When pyridine adsorbed on hydroxylated hexagonal La2O3(0001), with 10.0 OH per nm² (coverage 0.83 per nm², intact) is calculated with HSE06-D3//r2SCAN+rVV10 (remark: not checked against measurements; one of several forms of this termination; the surface is metastable, as it has a lower form), the adsorption energy (negative if bound) is -0.84 eV. When the band of the bend of NH bonded to two Si (the higher in wavenumber of 2 such; one mode per cell) at the reacting site before the step N-H* + SiMe2(NMe2)2 → N-SiMe(NMe2)2* + CH4 on β-Si3N4(0001) covered with NH2 (6.0 nm⁻²) and NH (6.0 nm⁻²) (1.5 nm² surface cell) is calculated with r2SCAN+rVV10 (remark: such values missed their lab check in r2SCAN+rVV10), the harmonic frequency is 1213 cm-1 and the ν̃_harm with H replaced by ²H is 1017 cm-1. We ran r2SCAN on HSE06 geometries on boron incorporated on the silicon sublattice (BSi) in HfSiO4 [I41/amd, tetragonal] (charge +1, spin 1, about C2v symmetry, nucleus: Si with 4 O at 1.62 to 1.63 Å, 3.53 Å from the atom with the most spin, mean of 2 alike) (remark: a lower, rearranged state exists) and found that its Voronoi spin population of the atom is -0.001 electrons. We ran ωB97X-D3(BJ) on the SiCl4 + HN(CH3)2 → SiCl3N(CH3)2 + HCl TS (protolysis, gas phase) (on the S = 0 spin surface) and found that its imaginary frequency magnitude is 140 cm-1 and its overall charge on the first reactant's atoms by Hirshfeld (stockholder) partitioning is -0.33 e. When the reaction O-H* + Al(iBu)3 → O-Al(iBu)2* + isobutane (Al(iBu)3 = triisobutylaluminium) on amorphous SiO2 with a methylated surface, used as a model of SiOCH, having 2.8 Si-CH3 and 1.4 OH per square nanometer (surface cell area 1.45 nm²) is calculated with r2SCAN+rVV10 (remark: one patch of a glass that a learned potential made; the slab may have a lower form), the Bader partial charge on the reacting O atom in the transition-state structure is -1.57 e, the Bader partial charge on the reacting H atom in the transition-state structure is 0.54 e, the Bader partial charge on the reacting Al atom in the transition-state structure is 2.40 e and the Bader partial charge on the reacting C atom in the transition-state structure is -0.66 e. We ran transition-state theory on ωB97M-V//r2SCAN+rVV10 on bis(ethylcyclopentadienyl)ruthenium adsorbed on a full inhibitor layer of (dimethylamino)trimethylsilane (bound by SiMe3(NMe2) + H* → SiC3H9* + C2H7N; 3.0 per nm²), less one molecule per cell, on hydroxylated monoclinic ZrO2(-111), with 4.5 bridging OH per nm² (1.33 nm² cell, gas at 10 Pa) (remark: not checked against measurements; with estimated vibrations) and found that its log10 θeq of the intact molecule at 250 °C, neglecting reactions is -2.9. When a surface W atom (bonded to 10 W, and to O of the adsorbate; 0.1 Å above the adsorbate-free surface's top heavy atom) beside intact adsorbed SiMe3(OMe) on clean (110) surface of tungsten (adsorbed at a surface density of 0.88 × 10¹⁴ per cm²) is calculated with RPBE ΔSCF on r2SCAN+rVV10 geometries (remark: its lab check passed, but had no case like this), the W 4f7/2 core-level binding energy relative to EF (calibrated against one experimental peak) is 31.39 eV and the W 4f7/2 CLS relative to the substrate component is 0.00 eV. When the gas-phase dissociation RhMeF2 → RhF2 + CH3 is calculated with PBE0-D3(BJ)//ωB97X-D3(BJ) (remark: not checked against measurements), the BDE at 0 K is 1.83 eV.